Simulation summary

| Compound | Symmetry | Case | Functional | Remark | Result | observed |
|---|---|---|---|---|---|---|
| cubic Ti3AlC | Pm-3m | substitutional Zn on the Ti site (Zn(Ti)), site fraction 1/24 | PBEsol | - | mean density of states in a window of roughly ±0.4 eV centred on E_F 0.642 states/eV per atom | - |
| Ba5SrTa2N6 | Amm2 | - | r2SCAN | - | average electron effective mass 0.49 m_e | - |
| cubic MgTiF6 | Fm-3m | substitutional Zn on the Mg site (Zn(Mg)), site fraction 1/4 | HSE06 | - | calculated widest band gap in the vicinity of the Fermi level 6.478 eV; calculated energy gap between occupied and unoccupied states 6.478 eV | - |
| tetragonal InGaSe2 | P4/mmm | - | RPA@r²SCAN | - | E_mix (ref. InSe and GaSe, both Fm-3m) 25.23 meV per atom | - |
| cubic PtIn2 | Fm-3m | substitutional Hf on the Pt site (Hf(Pt)), site fraction 1/8 | PET-OMat-S (machine-learned potential) | - | ΔE_sub 3.1 eV | - |
| cubic Mg2RuH6 | Fm-3m | (111) surface plane, film 3.8 angstroms in thickness | HSE12 | - | electron affinity (EA) 1.2 eV | - |
| Cd3ZnSe2Te2 | Pmm2 | In substituting for Cd (site 1 of 3), 1 in 12 | HSE06 | - | calculated widest band gap in the vicinity of the Fermi level 1.097 eV; calculated energy gap between occupied and unoccupied states 0.000 eV | - |
| cubic MgTe | Fm-3m | - | AFQMC | - | cohesive energy 2.989 eV atom⁻¹ | MgTe (phase not stated): cohesive energy = 571 kJ/mol (heats of formation) |
| orthorhombic ZrSi2 | Cmcm | substitutional Sc on the Zr site (Sc(Zr)), dopant: Sc, 25% | r2SCAN | doubtful: the average over energy may be far from the value at the Fermi level itself, and can even change the other way | mean density of states in a window of roughly ±0.4 eV centred on E_F 0.184 states/eV per atom | - |
| trigonal La3Rh2PtSn3 | P31m | neutral Sn monovacancy (V(Sn)), 27 atoms per supercell | r2SCAN | - | average nearest-neighbor outward relaxation at the defect site 0.235 Å; max. displacement of host atoms 0.327 Å | - |
| orthorhombic GeTe | P212121 | ultrathin sheet, 2 layers thick | HSE06 | - | electron affinity (EA) 3.9 eV | GeTe (R3m): electron affinity = 4.2 eV (2e+20 carriers per cm³, from Al-Al2O3-GeTe junction, tunnelling) |
| cubic GaSb | - | substitutional Br on the Sb site (Br(Sb)), site fraction 1/16 | r2SCAN | - | lattice parameter a 6.169 Å; ⟨d_NN⟩ (dopant site, 4-fold coordination) 2.810 Å; lattice volume change on a per-atom basis 1.835 % | - |
| tetragonal MgMn5O8 | I-4m2 | substitutional Re on the Mn site (Re(Mn)) (site 1 of 2), site fraction 1/10 | r2SCAN | not the ground state; doubtful: two programs disagree under PBEsol | ⟨d_NN⟩ (dopant site, 4-fold coordination) 1.889 Å | - |
| fcc Fe | Fm-3m | Cd substituting for Fe, 1 in 27 | r2SCAN | - | ΔE_sub 1.1 eV | - |
| orthorhombic Si4CGe3 | Pmm2 | neutral Ge monovacancy (V(Ge)) (site 1 of 2), 32 atoms per supercell | r2SCAN | - | average nearest-neighbor outward relaxation at the defect site -0.302 Å; max. displacement of host atoms 0.604 Å | - |
| rhombohedral MgCd3S2Se2 | R3m | (11-20) surface plane, film 4.2 angstroms in thickness | HSE03 | - | ionisation energy 6.5 eV | - |
| orthorhombic Cd2HgS2Se | Imm2 | (010) surface plane, film 8.4 angstroms in thickness | r²SCAN+D3(BJ) | - | surface energy 0.5 J/m2 | - |
| zinc-blende ZnSe | - | - | evGW@r²SCAN | - | calculated widest band gap in the vicinity of the Fermi level 2.675 eV; calculated energy gap between occupied and unoccupied states 2.675 eV | band gap = 2.58 eV (sphalerite, at Γ) |
| monoclinic In3GaAl2P6 | Cm | neutral P monovacancy (V(P)) (site 2 of 6), 36 atoms per supercell | r2SCAN | - | average nearest-neighbor outward relaxation at the defect site -0.204 Å; max. displacement of host atoms 0.736 Å | - |
| hexagonal CuTiGe | P63mc | (11-20) surface plane, film 8.1 angstroms in thickness | PBEsol | - | surface energy 1.8 J/m2 | - |
| monoclinic Cd3Hg3S2Te4 | Pm | substitutional Cl on the Te site (Cl(Te)) (site 2 of 4), site fraction 1/8 | r²SCAN+D3(BJ)-ATM+SOC | - | ΔE_sub -0.3 eV | - |
| LaAl3O6 | C2/c | (001) surface, 10.9 Å film | MS1 | doubtful: it includes the strain energy of another functional's geometry | surface energy 1.5 J/m2 | - |
| trigonal TiTa6Nb2 | P-3m1 | (0001) surface plane, film 17.0 angstroms in thickness | BEEF-vdW | - | surface energy 2.7 J/m2 | - |
| orthorhombic Mg2La3Pt2AuIn | Amm2 | - | r2SCAN | - | atomic volume 24 A^3/atom | - |